InAs (F-43m), uniaxial tension along [100] superimposed on a constant hydrostatic pressure of 8 GPa, other stress components relaxed, stress and strain relative to the hydrostatic state by r²SCAN (remark: past the first instability in r2SCAN) => strain enthalpy (at 20% tensile strain) 191.0 meV/atom, strain enthalpy (at 22.5% tensile strain) 243.0 meV/atom, strain enthalpy (at 25% tensile strain) 299.1 meV/atom, strain enthalpy (at 27.5% tensile strain) 357.3 meV/atom, strain enthalpy (at 30% tensile strain) 416.2 meV/atom, strain enthalpy (at 31.2% tensile strain) 445.0 meV/atom